At the r²SCAN level, the (110) surface of Sc3Co4Pd2In2Sn (Immm) shows a surface energy of 1.72 J/m². According to r²SCAN, the (10-10) surface of Ti3Cr3Ge2Si (P-62m) has a surface energy of 2.34 J/m². According to r²SCAN, a (102)-oriented surface of hafnium titanium chromium germanide HfTi$_{2}$Cr$_{3}$Ge$_{3}$ (Amm2) has a surface energy of 1.81 J/m². At the r²SCAN level, a (0001)-oriented surface of titanium chromium arsenide TiCrAs (P$\bar{6}$2m) shows a surface energy of 1.60 J/m². According to r²SCAN, a (10$\bar{1}$1)-oriented surface of tungsten rhenium carbide WRe$_{3}$C$_{2}$ (P3m1) has a surface energy of 3.62 J/m². According to r2SCAN+rVV10, the (10-10) surface of InMo3S3 (P63/m) has a surface energy of 0.29 J/m². According to r2SCAN+rVV10, a (301)-oriented surface of AlAsO$_{4}$ (aluminum arsenate) (I$\bar{4}$) (remark: may be polar) has a surface energy of 1.34 J/m². According to r²SCAN, a (100)-oriented surface of Fe$_{6}$GaAl$_{5}$ intermetallic (Cmmm) has a surface energy of 1.84 J/m². According to r2SCAN+rVV10, a ($\bar{1}$12)-oriented surface of CdBr$_{2}$Cl$_{3}$ (P$\bar{1}$) has a surface energy of 0.20 J/m². According to r²SCAN, a (210)-oriented surface of manganese beryllium aluminum silicide Mn$_{18}$Be$_{8}$AlSi$_{27}$ (P4mm) (no spin) has a surface energy of 2.53 J/m². At the GGA-PBEsol level, a (012)-oriented surface of calcium niobium oxide CaNbO$_{3}$ (Pnma) shows a surface energy of 1.30 J/m². At the r²SCAN level, the (100) surface of Ti4VNi2Cu (P4/mmm) shows a surface energy of 2.04 J/m². According to r2SCAN+rVV10, a (100)-oriented surface of iron germanide Fe$_{3}$Ge (I4/mmm) has a surface energy of 2.19 J/m². At the r²SCAN level, the (101) surface of CoNiB (Pnma) shows a surface energy of 2.60 J/m². According to r²SCAN, a (10$\bar{1}$0)-oriented surface of Hf$_{3}$TaFe$_{8}$ intermetallic (P3m1) has a surface energy of 2.61 J/m². At the r²SCAN level, a (011)-oriented surface of potassium lithium germanide K$_{3}$LiGe$_{4}$ (Pnma) shows a surface energy of 0.28 J/m². According to GGA-PBEsol, the (10-11) surface of BaCoPd4 (P-6m2) has a surface energy of 1.38 J/m². At the r²SCAN level, a (211)-oriented surface of HfTaCo$_{2}$ intermetallic (Fm$\bar{3}$m) shows a surface energy of 2.63 J/m². According to r²SCAN, a (111)-oriented surface of R-niobium pentoxide has a surface energy of 0.81 J/m². At the r²SCAN level, a (21$\bar{3}$1)-oriented surface of BeB$_{2}$O$_{4}$ (R$\bar{3}$) shows a surface energy of 1.52 J/m². According to r²SCAN, a (01$\bar{1}$2)-oriented surface of ZrTiVMn$_{3}$ intermetallic (R3m) has a surface energy of 2.15 J/m². At the r2SCAN+rVV10 level, a (0001)-oriented surface of palladium tin selenide Pd$_{3}$Sn$_{2}$Se$_{2}$ (R$\bar{3}$m) shows a surface energy of 0.57 J/m². At the r²SCAN level, the (203) surface of MnCoAl (P4mm) shows a surface energy of 2.25 J/m². At the r²SCAN level, a (10$\bar{1}$1)-oriented surface of 8H-silicon carbide (remark: may be polar) shows a surface energy of 3.72 J/m². In experiments on SiC (hexagonal, P63mc), the mean surface energy is 3 J/m². At the r²SCAN level, the (331) surface of HfFeNi4 (F-43m) shows a surface energy of 2.44 J/m². According to r²SCAN, the (01-18) surface of LuTaRu4Sn2 (R-3m) has a surface energy of 2.05 J/m². At the r²SCAN level, a (10$\bar{1}$1)-oriented surface of zirconium oxide Zr$_{3}$O (P$\bar{3}$1m) shows a surface energy of 1.95 J/m². At the r²SCAN level, a (21$\bar{3}$1)-oriented surface of Mn$_{3}$Al intermetallic (P6$_{3}$/mmc) shows a surface energy of 1.84 J/m². At the r²SCAN level, the (210) surface of Fe3Rh (Fm-3m) shows a surface energy of 2.55 J/m². At the r²SCAN level, the (211) surface of Ti4As3 (I-43d) shows a surface energy of 1.45 J/m². At the r²SCAN level, a (10$\bar{1}$1)-oriented surface of Hf$_{2}$ZrNi$_{9}$ intermetallic (P6$_{3}$/mmc) (no spin) shows a surface energy of 2.49 J/m². At the r2SCAN+rVV10 level, the (031) surface of Cs2Ba3Bi4 (Pnma) shows a surface energy of 0.56 J/m².